Calculated properties

Compound, Functional, W-Br bond length in the first product (bond formed by the reaction) [angstrom], W–Br Mayer bond order in the first product (new bond), net atomic charge of W in the first product by Hirshfeld partitioning [e], H–Cl internuclear separation for the new bond in the second-listed product [angstrom], Mayer bond order between the newly bonded H and Cl atoms in the second product
the gas-phase protolysis WO2Cl2 + HBr → WO2BrCl + HCl, ωB97X-D3(BJ), 2.39, 1.09, 0.75, 1.28, 0.99